We ran LAK on r2SCAN geometries on a Zn atom (bonded to 4 O at 1.90 to 2.11 Å) (the lower in coupling of 2 such) in a-InGaZnO4 (cooling rate 270 K/ps) (non-defective cell, melt-quench realization 2) (remark: such values missed their lab check; a learned potential made the glass) and found that its ⁶⁷Zn NMR quadrupolar coupling parameter C_Q is -25.3 MHz.